Calculated properties

crystal; space group; system; theory; remark; result
O vacancy with added H and OH near the interface of SiO2 on Si0.75Ge0.25(001) strained to Si; -; 0.3 angstroms inside the Si₀.₇₅Ge₀.₂₅ from interface 1; HSE06 hybrid DFT; "one site in one model; a lower structure may be missing; not checked against measurements"; "binding energy (positive if bound) relative to a free H atom and a free OH radical (charge 0 before and after) 6.38 eV; binding energy (positive if bound) relative to a free H atom and a free OH radical (Fermi level at the VBM of Si0.75Ge0.25) 6.38 eV; binding energy (positive if bound) relative to a free H atom and a free OH radical (Fermi level at mid-gap of Si0.75Ge0.25) 6.38 eV; binding energy (positive if bound) relative to a free H atom and a free OH radical (Fermi level at the CBM of Si0.75Ge0.25) 6.38 eV"
aqueous transformation of the reactants H₂O and Al(OH)₂(NHAlCl₂(H₂O))(H₂O) into the products Al(OH)₂(NH₂)(H₂O) and AlCl₂(OH)(H₂O); -; non-ionized species at 1 mol·L⁻¹ in pure water, solvent not modeled explicitly; PBE0-D3(BJ)/SMD//B3LYP-D4; checked against only a few measurements; Gibbs energy of reaction at 25 °C -20.1 kJ/mol
Cl loss from SiCl₄* to give SiCl₃* and Cl* on the Si-terminated (110) facet of Mo₃Si already carrying 11.8 N adatoms per nm²; -; lateral cell area: 1.35 nm²; rev-vdW-DF2; "this method missed its lab check on clean surfaces' barriers; the layer has a lower arrangement that the search missed; the surface itself rearranges; counts from the reactant's rearranged layer; may include a further rebuilding of the surface; the clean surface's value is doubtful"; energy of the transition state less that on the clean surface, both relative to the gas 0.07 eV
saddle point for the gas-phase SiCl(CH₃)₃ + HBr → SiBr(CH₃)₃ + HCl protonolysis reaction; -; singlet-state reaction; ωB97X-D3(BJ); -; "Si-Cl distance (breaking bond) 2.59 Å; Si-Cl Mayer bond order (breaking bond) 0.46; H-Br distance (breaking bond) 1.84 Å; H-Br Mayer bond order (breaking bond) 0.31; Si-Br distance (forming bond) 2.71 Å; Si-Br Mayer bond order (forming bond) 0.54"
product complex of the gas-phase protolysis PtF₆ + (CH₃)₂NNH₂ → Pt(CH₃N(CH₃)NH)F₅ + HF; -; on the triplet surface; ωB97M-V//ωB97X-D3(BJ); "not checked against measurements; strong spin-orbit coupling is left out"; enthalpy at 298 K relative to the separated reactants -409.3 kJ/mol
diffusion of the interstitial F along the (101) twin boundary in MnP-type NiSi; -; -; RPBE; "not checked against measurements; some host atoms leave their sites in the lowest form"; segregation energy from the same defect in bulk NiSi (negative if bound) -2.23 eV
diamond cubic Si; -; Ge–Pt defect pair (GeSi–PtSi), spin-polarized, total moment 1 μB at charge state +1 and 0 μB at charge state 0; r2SCAN meta-GGA; "the spin is unsure; the pair isn't bound at some charges; the carrier changes its orbital on the way; such barriers missed their lab check, and real ones can be far lower"; Marcus capture barrier (hole capture at charge 0) 0.03 eV
amorphous In-Ga-Zn oxide (In:Ga:Zn = 2:3:1); -; "O atom (bonded to 1 In, 1 Ga and 1 Zn; 2.59 Å from the defect) at interstitial H (charge -1; as H on metal; nearest metals Ga at 1.6 Å, In at 2.0 Å, Zn at 3.0 Å, Ga at 3.1 Å and In at 3.5 Å)"; r2SCAN meta-GGA; "not checked against measurements; a learned potential made the glass; usually not the lowest form at this charge; includes a lasting rearrangement of the glass; without the cell's charged background, about 0.2 eV higher per unit of positive charge; with the core hole its sign may differ"; "initial-state O 1s binding-energy shift (relative to its element's mean in the defect-free film) -0.82 eV; initial-state O 1s binding-energy shift (relative to the same atom without the defect) -0.40 eV"
the reaction TiI4(g) + 3 Si2H6(g) → TiSi2(s) + SiI4(g) + 3 H2(g) + 3 SiH4(g); -; -; rev-vdW-DF2; this method missed its lab check, putting depositions too far uphill; "electronic reaction energy -0.59 eV; reaction free energy with each gas at 1 bar (200 °C) -1.95 eV; reaction free energy with each gas at 1 bar (300 °C) -2.20 eV; reaction free energy with each gas at 1 bar (400 °C) -2.44 eV"
MoN; Pnma; Fe on Mo's site, rich limits set by the pure elements or spontaneous vacancies, ignoring other compounds; r2SCAN meta-GGA; "not checked against measurements; the perfect host can distort, which makes this less sure"; "solution energy (Mo-rich, Fe from bulk Fe) 1.02 eV; solution energy (N-rich, Fe from bulk Fe) 0.00 eV"
Be atom inserted into amorphous Ni₅₀Zr₅₀; -; starting positions at the largest voids, after relaxation, mean over sites; r2SCAN meta-GGA; "not checked against measurements; a learned potential made the glass"; solution energy (against bulk Be) -0.11 eV
a-GaZnO (Ga:Zn = 1:5); -; "Zn atom (bonded to 4 O; 3.16 Å from the defect) at an O vacancy with one H 2.4 Å away (charge -1; as H on metal; the missing O was bonded to 4 Zn; the metals nearest to the vacant site are Zn at 1.6 Å, Zn at 1.6 Å, Zn at 1.8 Å, Zn at 2.3 Å and Zn at 3.2 Å)"; r2SCAN meta-GGA; "such values missed their lab check; a learned potential made the glass; the structure isn't a minimum in HSE06; it may ionize in a larger cell; metals trap two of the electrons, and in HSE06 such forms are almost never as stable as charge +1"; "quadrupole coupling C_Q of ⁶⁷Zn 17.2 MHz; field-gradient asymmetry η 0.73"
β-Si₃N₄; -; Mg–H defect pair (Mg_Si–Hᵢ), spin state with total moment 1 μB for defect charge 0 and 0 μB for defect charge -1, metastable form of the defect at charge -1; HISS; -; "mass-weighted displacement ΔQ between the charge states (0/-1) 1.07 amu^½ Å; largest displacement of an atom between the charge states (0/-1) 0.11 Å"
a-InZnO (In:Zn = 1:3); -; "O atom (bonded to 1 In and 3 Zn; 3.64 Å from the defect) at interstitial H (charge -1; as a hydroxyl; nearest metals In at 2.6 Å, Zn at 2.7 Å, In at 2.7 Å, Zn at 2.9 Å and Zn at 2.9 Å)"; r2SCAN meta-GGA; "not checked against measurements; a learned potential made the glass; it may ionize in a larger cell; metals trap two of the electrons, and in HSE06 such forms are almost never as stable as charge +1; includes a lasting rearrangement of the glass; without the cell's charged background, about 0.2 eV higher per unit of positive charge; with the core hole its sign may differ"; "initial-state O 1s binding-energy shift (relative to its element's mean in the defect-free film) 0.35 eV; initial-state O 1s binding-energy shift (relative to the same atom without the defect) 0.24 eV"
AlH2Cp adsorbed on Al/Cu-terminated η2-CuAl(001) (axes b < c < a); -; -; rev-vdW-DF2; -; "shortest bond from adsorbate Al to surface Cu 2.56 Å; shortest bond from adsorbate Al to surface Al 2.69 Å; shortest bond from adsorbate H to surface Al 1.73 Å; longest C-C bond length within the adsorbate 1.46 Å; longest Al-C bond length within the adsorbate 2.55 Å; longest Al-H bond length within the adsorbate 1.77 Å"
Ti atom inserted into amorphous AlN; -; +3 charge state, Fermi level at the middle of the gap, averaged over supercells using the most stable site in each; HSE06 on r2SCAN geometries; "not checked against measurements; a learned potential made the glass; charge or spin leaves the guest in some cells"; solution energy (against a free Ti atom) -3.93 eV
gaseous MoO2Cl2(thf)⁻; -; doublet, in loosely held pieces, anion of: dichlorodioxo(tetrahydrofuran)molybdenum; ωB97X-D3(BJ); -; "shortest Mo-O distance 1.697 Å; shortest Mo-Cl distance 2.350 Å"
trigonal YOF; -; Se incorporated on the O sublattice (SeO); r2SCAN meta-GGA; -; "unpaired electrons (charge +6) 0.0; unpaired electrons (charge +4) 0.0; unpaired electrons (charge +2) 0.0; unpaired electrons (charge 0) 0.0; unpaired electrons (charge -1) 1; unpaired electrons (charge -2) 0.0"
transition state of the gas-phase abstraction Mo((CH3)3CN)2Cl2 + SiH3 → Mo((CH3)3CN)2Cl + SiH3Cl; -; reaction path with 2S+1 = 2; ωB97X-D3(BJ); -; "Mo-Cl distance (breaking bond) 2.51 Å; Mo-Cl Mayer bond order (breaking bond) 0.49; Si-Cl distance (forming bond) 2.25 Å; Si-Cl Mayer bond order (forming bond) 0.74"
bare Cu(111); -; "surface Cu atom (bonded to H and 9 Cu; level with the adsorbate-free surface's top heavy atom; one of 6 alike) beside the adsorbed product of the step SiH3* → SiH2* + H* (earlier: SiH4 dissociates at its bond to H), coverage 1.14 per nm²"; r2SCAN+rVV10; the product may have lower forms; "bond length Cu-H 1.72 Å; shortest bond length Cu-Cu 2.48 Å; longest bond length Cu-Cu 2.55 Å"
a free-standing (001) film of 6 cation layers cut from α-PbO2-type (Pbcn) GeO2; -; indexed on a 4.3 × 5.3 × 4.8 Å cell, bare; r2SCAN+rVV10; not checked against measurements; effective coordination number in cation layer 1 (counted from the surface, mean of both faces) 4.8
Mo-on-Mo(111) thermal ALD (precursor: Mo(N(CH₃)₂)4, reactant: B₂H₆); -; doses: 10 Pa for 2 s then 100 Pa for 10 s, with 5 s purges; a mean-field microkinetic model on r2SCAN+rVV10//rev-vdW-DF2 (worse than guessing on published processes); "this model missed its lab check; the model has no sink for the precursor's carbon, so any that stays limits growth; saturation is unsure, as dense layers rebuild the surface; no growth of Mo, with solid B favoured; that may be false, as this functional puts deposition too far uphill"; "net Mo growth per cycle (200 °C) 0.00 atoms/nm²; net Mo growth per cycle (300 °C) 0.00 atoms/nm²; net Mo growth per cycle (400 °C) 0.00 atoms/nm²"
w-Ga₀.₆₇Sc₀.₃₃N(0001) capacitor (Ag(111) electrodes, shorted, V = 0); -; sharp-interface monodomain model, 8 cation planes, ordered supercell with zigzag minority-cation chains, Ag (fcc, Fm-3m) strained to the film's in-plane cell; LDA on r2SCAN+rVV10 geometries; the same calculation in HSE06 missed its lab check; "electron barrier (interface that the polarization points away from) 2.16 eV; electron barrier (interface that the polarization points toward) 1.44 eV; hole barrier (interface that the polarization points away from) 0.90 eV; hole barrier (interface that the polarization points toward) 1.61 eV"
adsorbate-free Re(0001) surface; -; ordered monolayer of the phosphonic acid C10H6F17O3P (R-PO(OH)2 → RPO3H* + ½ H2, R = 1H,1H,2H,2H-perfluorodecyl), Γ = 3.05 molecules nm⁻², 1/cell; BEEF-vdW on rev-vdW-DF2 geometries; "this kind of calculation missed its lab check; such changes were mostly too negative"; change in work function on coating -0.35 eV
HI adsorbate on the silicon-terminated (101̄2) face of NbSi₂ already covered by 9.8 additional silicon atoms per square nanometer; -; lateral cell area: 1.53 nm²; rev-vdW-DF2; an adsorbed state may be short-lived; I-H bond length within the adsorbate 1.65 Å
hexagonal Cd; P6₃/mmc; cleavage along the (101̄0) plane, cut across the 1.71 Å interlayer gap; r2SCAN meta-GGA; -; "traction (at a rigid opening of 0.15 Å) 5.47 GPa; traction (at a rigid opening of 0.3 Å) 8.34 GPa; traction (at a rigid opening of 0.45 Å) 9.43 GPa; traction (at a rigid opening of 0.51 Å) 9.52 GPa; traction (at a rigid opening of 0.6 Å) 9.37 GPa; traction (at a rigid opening of 0.8 Å) 8.30 GPa"
substrate-free film of 6 cation layers cut parallel to (101̄0) from a wurtzite-type AlN crystal (P63mc); -; 1 In_Al in a bare 3×2 cell of 92 Å², dopants in the first cation layer; r2SCAN+rVV10; not checked against measurements; "solution energy (taking up wurtzite InN and giving off wurtzite AlN) -0.109 eV per In; change on doping in the vacuum-level step (face near the dopants minus far face) -0.17 eV"
tetragonal WSi₂; I4/mmm; at stoichiometry; RPBE + transition-state theory with r2SCAN vibrations; "the same calculation in r2SCAN missed its lab check on diffusion in compounds; may not be converged with the cell's size; a lower path may exist"; "Arrhenius activation energy at 300 °C of the net-transport (not tracer) diffusivity of W (in the basal plane) 5.92 eV; log10 of the net-transport (not tracer) diffusivity of W in cm²/s at 100 °C (in the basal plane) -79.0; log10 of the net-transport (not tracer) diffusivity of W in cm²/s at 300 °C (in the basal plane) -51.1; log10 of the net-transport (not tracer) diffusivity of W in cm²/s at 400 °C (in the basal plane) -43.4"
wurtzite GaN; P63mc; B on Ga's site next to interstitial Be, charge 0, C1 but nearly Cs symmetry; PBEsol at r2SCAN's lattice; -; "bond length B-N (the shortest at the defect) 1.443 Å; mean distance from Be to 2 N neighbours (for the defect's Be) 1.653 Å"
C at the bcc W Σ19(116)[11̄0] STGB; -; areal solute density 1.62 atoms/nm²; r2SCAN meta-GGA; this method missed its lab check; segregation energy from its most stable site in bulk W (negative if bound) (most stable site) -2.85 eV
heavily Mg-doped InAlP₂ (P-4m2) with 6.25% substitution on the Al sublattice (6.8×10²⁰ cm⁻³); -; ordered alloy, neutral dopants in a periodic supercell, undoped r2SCAN lattice parameters, without SOC; r2SCAN meta-GGA; the same calculation in HSE06 missed its lab check; "calculated change in the band gap (undoped host with as many holes in jellium) 0.028 eV; optical effective mass (undoped host with as many holes in jellium) 0.666 m_e; unscreened plasma energy (undoped host with as many holes in jellium) 1.19 eV"
the reactant complex of the gas-phase oxidative addition CuI + CH3OH → CuH(CH3O)I; -; singlet; ωB97X-D3(BJ); -; "O-H distance (bond that the reaction breaks) 0.96 Å; O-H Mayer bond order (bond that the reaction breaks) 0.95; Cu-O distance (bond that the reaction forms) 1.98 Å; Cu-O Mayer bond order (bond that the reaction forms) 0.34; Cu-H distance (bond that the reaction forms) 2.54 Å; Cu-H Mayer bond order (bond that the reaction forms) 0.00"